* YInN2 (space group P4/mmm), +1% biaxial strain parallel to (001): r2SCAN meta-GGA density of states at the Fermi level 0.008 states/eV per atom, energy relative to the unstrained cell 2.481 meV/atom, mean in-plane stress, positive in tension 3.072 GPa
* CaGa2 (space group I4_1/amd): DFT (PBEsol) density of states at the Fermi level 0.515 states/eV per atom, energy relative to the R-3m structure -145.0 meV/atom
* Cs2HgBiF6 (space group Fm-3m): optB88-vdW density of states at the Fermi level 0.357 states/eV per atom
* TiVO4 (space group Cmmm): vdW-DF2 density of states at the Fermi level 0.559 states/eV per atom, spin polarisation near the Fermi level 100 %, largest spin moment on one atom 0.989 μB
* Ti2Se2STe (space group P3m1), at 8 GPa: PBE+D3(BJ) density of states at the Fermi level 0.787 states/eV per atom
* VW (space group Cmmm), +1% biaxial strain in the (001) plane: DFT (PBEsol) density of states at the Fermi level 0.885 states/eV per atom, mean Fermi velocity 5.030 10⁵ m/s, energy relative to the unstrained cell 3.332 meV/atom, mean in-plane stress, positive in tension 3.796 GPa
* vanadium mononitride (VN) (space group P6_3mc), +0.5% biaxial strain parallel to (0001): DFT (PBE) density of states at the Fermi level 0.505 states/eV per atom, mean Fermi velocity 2.223 10⁵ m/s, energy relative to the unstrained cell 0.491 meV/atom, mean in-plane stress, positive in tension 1.332 GPa
* TiMo (space group R-3m): DFT (PBEsol) density of states at the Fermi level 1.271 states/eV per atom, mean Fermi velocity 4.214 10⁵ m/s, energy relative to the Cmmm structure 266.5 meV/atom
* W2Co3Ni3 (space group Pmmm): r2SCAN meta-GGA density of states at the Fermi level 1.091 states/eV per atom
* NbSnC2 (space group P-4m2): PBE+SOC density of states at the Fermi level 0.527 states/eV per atom, mean Fermi velocity 4.189 10⁵ m/s
* fluorite-type cobalt disilicide (space group Fm-3m): DFT (PBEsol) density of states at the Fermi level 0.339 states/eV per atom, mean Fermi velocity 7.614 10⁵ m/s, shear modulus (Hill average) 72.93 GPa, Young's modulus (Hill average) 194.5 GPa, elastic constant C11 262.3 GPa, elastic constant C12 160.9 GPa [measured: Young's modulus 160 GPa, C11 225 GPa (single crystal, 298 K, ultrasonic), C12 138 GPa (single crystal, 298 K, ultrasonic)]
* LaYPt4Ga4 (space group P4mm), -2% biaxial strain parallel to (001): r2SCAN meta-GGA (remark: doubtful) density of states at the Fermi level 0.577 states/eV per atom
* hexagonal PtSn, uniaxial [11-20] strain of +2%, laterally clamped: r2SCAN meta-GGA density of states at the Fermi level 0.369 states/eV per atom, mean Fermi velocity 9.944 10⁵ m/s
* Ti3Pd (space group Pm-3m): DFT (PBE) (remark: doubtful) density of states at the Fermi level 1.543 states/eV per atom, mean Fermi velocity 2.277 10⁵ m/s
* RuPdAl2 (space group P4/mmm): DFT-LDA density of states at the Fermi level 0.202 states/eV per atom, mean Fermi velocity 7.732 10⁵ m/s
* CaZrC4 (space group P-1): r2SCAN meta-GGA density of states at the Fermi level 0.224 states/eV per atom